First-principles data

Formula, Space group, Method, Result, experimental value
trigonal BiBr6KPb, No. 163, r2SCAN shifted to the HSE06 gap+SOC, ordinary refractive index at 589 nm 2.26; refractive index at 589 nm for light polarized along c 2.21, -
rhombohedral CrIn2O6Sc, No. 146, r2SCAN+U shifted to the HSE06 gap, ordinary refractive index at 589 nm 2.11; refractive index at 589 nm for light polarized along c 2.07, -
monoclinic CaCo2La3O8, No. 8, r2SCAN+U shifted to the HSE06 gap, "refractive index at 589 nm for light polarized along c 1.69; refractive index n along [010] at λ = 589 nm 1.46; n (E ∥ a, λ = 589 nm) 2.19", -
tetragonal In2PoS2, No. 109, r2SCAN shifted to the HSE06 gap+SOC, ordinary refractive index at 589 nm 2.92; refractive index at 589 nm for light polarized along c 3.00, -
hexagonal CO4Pu, No. 194, r2SCAN shifted to the HSE06 gap, ordinary refractive index at 589 nm 1.76; refractive index at 589 nm for light polarized along c 1.99, -
monoclinic C4H9N, No. 14, r2SCAN+rVV10 shifted to the HSE06 gap, refractive index n along [010] at λ = 589 nm 1.60; refractive index at 589 nm for light polarized along c 1.60; refractive index at 589 nm normal to the bc plane 1.61, -
rhombohedral Ba3CeS6Ti, No. 167, r2SCAN+rVV10 shifted to the HSE06 gap, ordinary refractive index at 589 nm 2.69; refractive index at 589 nm for light polarized along c 2.96, -
orthorhombic CaCl4NaTl, No. 74, r2SCAN shifted to the HSE06 gap+SOC, "n (E ∥ a, λ = 589 nm) 1.81; refractive index n along [010] at λ = 589 nm 1.78; refractive index at 589 nm for light polarized along c 1.79", -
RbBi(SeO4)2, P-3, r2SCAN shifted to the HSE06 gap+SOC, ordinary refractive index at 589 nm 1.82; refractive index at 589 nm for light polarized along c 1.87, -
monoclinic Li2Na2PaSe4, No. 12, r2SCAN shifted to the HSE06 gap, "n(589 nm) at 10° from c 2.15; refractive index (589 nm, nearly ⊥ bc plane) 2.22; refractive index n along [010] at λ = 589 nm 2.29", -
trigonal O6PdRaTe, No. 149, r2SCAN shifted to the HSE06 gap, ordinary refractive index at 589 nm 2.25; refractive index at 589 nm for light polarized along c 2.04, -
tetragonal Ba8Bi5F, No. 82, r2SCAN shifted to the HSE06 gap+SOC, ordinary refractive index at 589 nm 3.14; refractive index at 589 nm for light polarized along c 3.37, -
monoclinic BNaRaS3, No. 12, r2SCAN shifted to the HSE06 gap, "n(589 nm) at 30° from c 1.96; refractive index n along [010] at λ = 589 nm 2.22; n (λ = 589 nm, E at 18° to a) 2.22", -
RbTl2ScBr6, R-3, r2SCAN+rVV10 shifted to the HSE06 gap, ordinary refractive index at 589 nm 1.99; refractive index at 589 nm for light polarized along c 1.98, -
Na3La2ScSe6, C2/m, r2SCAN+rVV10 shifted to the HSE06 gap, "RI (λ = 589 nm, ⊥ ab plane) 2.45; refractive index n along [010] at λ = 589 nm 2.64; n (E ∥ a, λ = 589 nm) 2.64", -
SrVO(PO4), C2/c, r2SCAN+U shifted to the HSE06 gap, refractive index at 589 nm normal to the bc plane 1.72; refractive index n along [010] at λ = 589 nm 1.77; refractive index at 589 nm for light polarized along c 3.51, -
tetragonal BiInNb2Rh2, No. 122, r2SCAN shifted to the HSE06 gap, ordinary refractive index at 589 nm 6.71; refractive index at 589 nm for light polarized along c 6.47, -
tetragonal AsLi2NPu, No. 140, r2SCAN shifted to the HSE06 gap, ordinary refractive index at 589 nm 3.29; refractive index at 589 nm for light polarized along c 2.84, -
BaZnV2O7, P21/c, r2SCAN shifted to the HSE06 gap, "RI (λ = 589 nm, ⊥ ab plane) 1.99; refractive index n along [010] at λ = 589 nm 2.07; n (E ∥ a, λ = 589 nm) 2.09", -
tetragonal AgAu2O4, No. 88, r2SCAN shifted to the HSE06 gap, ordinary refractive index at 589 nm 5.13; refractive index at 589 nm for light polarized along c 3.90, -
monoclinic O2Rb2Se2U, No. 12, r2SCAN+rVV10 shifted to the HSE06 gap, "n (λ = 589 nm, E at 20° to a) 2.00; n(589 nm) at 10° from c 2.42; refractive index n along [010] at λ = 589 nm 2.84", -
orthorhombic Ag2FeSe4Sn, No. 31, r2SCAN+rVV10 shifted to the HSE06 gap, "n (E ∥ a, λ = 589 nm) 2.72; refractive index n along [010] at λ = 589 nm 3.34; refractive index at 589 nm for light polarized along c 2.99", -
rhombohedral YOF, R-3m, r2SCAN shifted to the HSE06 gap, ordinary refractive index at 589 nm 1.80; refractive index at 589 nm for light polarized along c 1.77, YOF (orthorhombic): refractive index = 1.76 (at 589 nm)
monoclinic GeOSe, No. 5, r2SCAN+rVV10 shifted to the HSE06 gap, "refractive index n along [010] at λ = 589 nm 1.93; n (λ = 589 nm, E at 10° to a) 2.30; n(589 nm) at 18° from c 2.49", -
triclinic Cu2O6PbTe, No. 1, r2SCAN shifted to the HSE06 gap, "refractive index for 589 nm light polarised at an angle of 22° to the b-axis 2.20; n(589 nm) at 27° from c 2.31; n (λ = 589 nm, E at 43° to a) 2.52", -
monoclinic Er2ScTe6Tl3, No. 12, r2SCAN+rVV10 shifted to the HSE06 gap, "refractive index n along [010] at λ = 589 nm 3.58; n (λ = 589 nm, E at 4° to a) 3.58; RI at 589 nm (close to the ab-plane normal) 3.63", -
SrCa2PbCl8, P2/m, r2SCAN shifted to the HSE06 gap+SOC, "n(589 nm) at 25° from c 1.79; n (λ = 589 nm, E at 24° to a) 1.80; refractive index n along [010] at λ = 589 nm 1.82", -
stannite-type Cu2FeGeSe4, -, r2SCAN shifted to the HSE06 gap, ordinary refractive index at 589 nm 3.69; refractive index at 589 nm for light polarized along c 3.67, -
orthorhombic F5RbSe, No. 62, r2SCAN shifted to the HSE06 gap, "n (E ∥ a, λ = 589 nm) 1.47; refractive index n along [010] at λ = 589 nm 1.58; refractive index at 589 nm for light polarized along c 1.57", -
monoclinic PmS6Tb3, No. 11, r2SCAN shifted to the HSE06 gap, "n (λ = 589 nm, E at 3° to a) 2.66; refractive index n along [010] at λ = 589 nm 2.69; RI at 589 nm (close to the ab-plane normal) 2.70", -
K3NaNp2Te6, C2/m, r2SCAN+rVV10 shifted to the HSE06 gap, "RI at 589 nm (close to the ab-plane normal) 2.64; n (λ = 589 nm, E at 44° to a) 3.24; refractive index for 589 nm light polarised at an angle of 44° to the b-axis 3.30", -
Cs2Te, Pnma, r2SCAN+rVV10 shifted to the HSE06 gap, "n (E ∥ a, λ = 589 nm) 2.19; refractive index n along [010] at λ = 589 nm 2.25; refractive index at 589 nm for light polarized along c 2.28", -